Computed values

- the reaction SiH3SiH2* → SiH3* + SiH2* on Co/Si-terminated CoSi2(110): RPBE//rev-vdW-DF2 (remark: a bond is so stretched that an adsorbate may be little more than its pieces; the barrier may be far too high, as the path may not begin at the reactant's lowest pose; an earlier saddle may be higher) activation energy from the adsorbed reactant 0.49 eV
- O(ads) on Rh(211) precovered with C5H5 at 1.7 groups/nm², 1.78 nm² cell: RPBE//rev-vdW-DF2 (remark: the same calculation in rev-vdW-DF2 missed its lab check on clean surfaces; the search may have missed a lower arrangement of the layer) formation energy with H2O(g) and H2(g) as reference states 0.29 eV
- Pb at the fcc Au Σ9 (221)[1-10] symmetric tilt GB, substituting for Au 0.6 Å from the boundary plane, one solute atom per 0.77 nm²: DFT-r2SCAN (remark: this method missed its lab check) dopant or impurity segregation energy, bulk Au substitutional site as zero (negative if trapped) -0.32 eV
- gaseous Mo(CO)(PMe3), name: carbonyl(trimethylphosphine)molybdenum: ωB97X-D3(BJ) ZPE 3.362 eV
- Si, (Cl_i + S_Si) complex, charge +1, Cs symmetry: PBEsol at r2SCAN's lattice Cl-Si bond distance at the defect in the 64-site cell with one k-point 2.089 Å, mean S–Si distance over 3 neighbors of the defect S atom in a 64-site cell with one k-point 2.326 Å
- the gas-phase dissociative ionization e⁻ + TaFCl3 → TaCl3 + F⁺ + 2 e⁻: PBE0-D3(BJ)//ωB97X-D3(BJ) (remark: not checked against measurements; a ground state's spin is unsure) thermodynamic threshold (T = 0 K) 23.25 eV
- a-InGaZnO (In:Ga:Zn = 1:3:6), O atom (neighbours Ga at 1.83 Å (which has 4 O), Zn at 1.99 Å (4 O), Zn at 2.08 Å (5 O), Ga at 2.21 Å (5 O)), defect-free, quenched sample 2, 1 eV broadening, energy scale calibrated to ZnO's measured peak: LAK with a full core hole on r2SCAN geometries (remark: not checked against measurements; a learned potential made the glass) O K-edge absorption cross section at the 1st of 3 peaks 1.27 Mb, maximum cross-section σ_max of O K-edge absorption peak 2 of 3 0.57 Mb, absolute height of the 3rd of 3 oxygen K-edge absorption peaks 0.40 Mb
- a-InGaZnO (In:Ga:Zn = 1:3:2), Zn atom (bonded to 4 O; 2.81 Å from the defect) at interstitial H (charge -1; as H on metal; nearest metals Zn at 1.9 Å, In at 1.9 Å, Ga at 2.6 Å, In at 2.8 Å and Zn at 2.8 Å): DFT-r2SCAN (remark: not checked against measurements; a learned potential made the glass; usually not the lowest form at this charge; includes a lasting rearrangement of the glass; without the cell's charged background, about 0.2 eV higher per unit of positive charge; with the core hole its sign may differ) initial-state chemical shift of the Zn 1s binding energy from its mean in the defect-free film -0.06 eV, Zn 1s binding energy shift in the initial-state approximation, relative to the same atom without the defect -0.05 eV
- anatase TiO2 with 1 Be for Ti and 2 Ta for Ti in 8 formula units, lowest arrangement found, stress-free, space group P1, the ideal anatase cell's axes a ≤ b, single domain at 0 K and fixed strain: DFT (LDA) (remark: the same calculation in r2SCAN+rVV10 missed its lab check; the cell is polar, so this may be a frozen ferroelectric's response) secant permittivity along b between ±1 MV/cm 43.9, electric-field-induced polarisation at 1 MV/cm along the stiffer of +b and −b 3.76 μC/cm2, charged energy density for a b-axis field of 1 MV/cm with the dielectrically stiffer polarity 1.86 J/cm³, induced polarisation along the b axis at 1 MV/cm (softer polarity) 3.83 μC/cm2, dielectric energy density at 1 MV/cm applied in the more easily polarised sense of the b axis 1.91 J/cm³
- Al2O3 on 4H-SiC(0001), Si atom (bonded to 4 C at 1.88 to 1.89 Å; 5.8 Å into the 4H-SiC from the interface at the Si face (0001) of 4H-SiC) in a stack: HSE06 ΔSCF (remark: atoms' shifts narrowly missed their lab check; one small model of the interface; the frozen core made Si's shifts 12% too large in test molecules) ΔEB(Si 2p) referenced to the average line position inside the 4H-SiC layer 0.00 eV
- H/O/TiN(111) with a full O layer on the next-layer N sites and an H:O ratio of 1:3, H sitting on O, reaction O-H* + MoO2Br2 → O-MoO2Br* + HBr, 0.93 nm² cell, gas at 10 Pa: transition-state theory on optB88-vdW//r2SCAN+rVV10 (remark: r2SCAN+rVV10 missed its lab check on sticking probabilities; a structure isn't fully relaxed; the path was followed in a higher electronic state) log10 kr (reverse reaction, kr in s⁻¹) at 250 °C 10.0
- Ge-substituted brookite TiO2 (3 Ge replacing Ti per 8 formula units), one quasi-random cell, stress-free, space group P1: r2SCAN+rVV10 (remark: not checked against measurements; the brookite cell's phonons weren't tested) average Ti–ligand bond length 1.941 Å, effective coordination number (ECoN) of Ti 5.8, average Ge–ligand bond length 1.895 Å, effective coordination number (ECoN) of Ge 6
- hexagonal CdS (space group #186), Na interstitial at the (0001) I2 stacking fault, charge +1: DFT-r2SCAN QTAIM charge of Na at the energetically most favorable site in the fault 0.82 e, dNN(Na), lowest-energy fault site 2.572 Å, QTAIM charge of Na at a site remote from the fault 0.84 e, dNN(Na) far from the fault 2.754 Å
- a-Si3N4 (F: 4.3 nm⁻², NH: 4.3 nm⁻²), reaction N-H* + Hf(NMe2)4 → N-Hf(NMe2)3* + HNMe2 (Hf(NMe2)4 = tetrakis(dimethylamido)hafnium), 1.16 nm² cell, gas at 10 Pa: transition-state theory on rev-vdW-DF2//r2SCAN+rVV10 (remark: this method missed its lab check on sticking probabilities; crowded by its periodic images; its edge-sharing tetrahedra may be unusually reactive; one patch of a glass that a learned potential made; the slab has a lower form; with estimated vibrations) common logarithm of the net per-site reaction rate in s⁻¹ at 150 °C, competition from other reactions ignored 1.0, common logarithm of the net per-site reaction rate in s⁻¹ at 250 °C, competition from other reactions ignored -0.3, common logarithm of the net per-site reaction rate in s⁻¹ at 350 °C, competition from other reactions ignored -1.2, common logarithm of the net per-site reaction rate in s⁻¹ at 450 °C, competition from other reactions ignored -1.9
- NaCl-type MgO with 4 Be substituted for Mg per 16 formula units, one quasi-random cell, (111) film clamped to the lattice of VN, space group P1: DFT (LDA) (remark: not checked against measurements; for one orientation of the dopants) energy cost of straining the stress-free cell 12.1 meV per formula unit, ⟨σ∥⟩ (tension positive) -5.2 GPa, applied biaxial strain (positive for tension) -1.90 %
- otherwise H-covered 4H-SiC(0001) with bilayer steps, reaction SiH2(g) → SiH2* (addition to dangling bonds; the Si atom bridges the two sites) at an atom of a step's edge and the lower terrace's nearest (bare C and bare Si), 2.62 nm² cell: RPBE//r2SCAN+rVV10 (remark: not checked against measurements; a structure isn't fully relaxed) reaction energy with the separated reactants as the zero of energy, to the product -4.54 eV
- amorphous In-Ga-Zn oxide (In:Ga:Zn = 3:1:2), O atom (neighbours Ga at 1.84 Å (which has 4 O), Zn at 1.95 Å (4 O), Ga at 1.96 Å (5 O); 2.96 Å from the defect) at an O vacancy (charge 0; the missing O was bonded to 1 In, 1 Ga and 2 Zn; nearest metals In at 1.4 Å, Zn at 1.8 Å, Zn at 2.6 Å, Ga at 3.0 Å and Ga at 3.6 Å): DFT-r2SCAN (remark: not checked against measurements; a learned potential made the glass; with the core hole its sign may differ) initial-state chemical shift of the O 1s binding energy from its mean in the defect-free film 0.12 eV, O 1s binding energy shift in the initial-state approximation, relative to the same atom without the defect -0.48 eV
- hexagonal 2H-WS2 (P63/mmc) with S sites 2.08% occupied by P (7.7×10²⁰ dopants/cm³), bulk layered crystal, periodic array of neutral dopants, at the undoped r2SCAN+rVV10 lattice, no spin-orbit coupling: r2SCAN on r2SCAN+rVV10 geometries (remark: the same calculation in HSE06 missed its lab check) Drude effective mass for an equal density of holes in the rigid bands of the undoped host 0.791 m_0, unscreened ħω_p (undoped host, rigid bands, same hole concentration) 1.16 eV
- ZnTe, Y_Zn defect: DD-RSH-CAM (remark: the carriers may be the host's own; this method missed its lab check) max. stable charge state q 1 e
- CH4/m-ZrO2(-111) adsorption system, fluorinated surface with 18.0 fluorine atoms/nm², coverage 0.75 per nm², intact: HSE06-D3//r2SCAN+rVV10 (remark: not checked against measurements; the surface is metastable, as it has a lower form) adsorption energy (negative if bound) -0.20 eV
- CH3C(C)CHC(CH3)CH2O adsorbed on the Ru(10-11) surface: r2SCAN+rVV10//rev-vdW-DF2 (remark: the same calculation in rev-vdW-DF2 missed its lab check) E_f [CH4(g)/H2O(g)/H2(g) reference] 4.98 eV
- electron-impact fragmentation of WO2(NH2) gas into the positive ion WO2⁺ and the negative ion NH2⁻: B2GP-PLYP-D3(BJ)//ωB97X-D3(BJ) (remark: not checked against measurements) thermodynamic threshold (T = 0 K) 12.60 eV
- a-InGaZnO (In:Ga:Zn = 3:1:1), In atom (with a share of the trapped electrons; neighbours O at 2.10, 2.13, 2.14 and 2.22 Å; nearest metal In at 3.05 Å; 1.91 Å from the defect) at an O vacancy (charge 0; the missing O was bonded to 3 In; nearest metals In at 1.9 Å, In at 1.9 Å, In at 2.0 Å, Ga at 3.5 Å and In at 3.8 Å): r2SCAN ΔSCF (remark: not checked against measurements; a learned potential made the glass) In 3d chemical shift in binding energy, referenced to the average of all In sites in the defect-free film 0.07 eV
- rhombohedral ZnInGaO4 (space group #160), Be_In defect, ordered model, charge -1, Be relaxed off the site, no free-carrier scattering, 1e20 defects/cm³: HSE06 (partly with r2SCAN force constants) + T-matrix and Boltzmann transport (remark: the same calculation in r2SCAN missed its lab check on dopants that give free carriers; the real, disordered material conducts heat much less well) average phonon-defect scattering rate at 0.5 THz due to the mass difference only 0.012 ns⁻¹, average phonon-defect scattering rate at 1 THz due to the mass difference only 0.17 ns⁻¹, average phonon-defect scattering rate at 1.5 THz due to the mass difference only 0.84 ns⁻¹, average phonon-defect scattering rate at 2 THz due to the mass difference only 1.9 ns⁻¹, average phonon-defect scattering rate at 3 THz due to the mass difference only 12 ns⁻¹, average phonon-defect scattering rate at 4 THz due to the mass difference only 30 ns⁻¹